Simulation summary

According to r2SCAN, GeSn (P-6m2, no. 187) (remark: without LO-TO splitting) has a top optical phonon of 253 cm-1.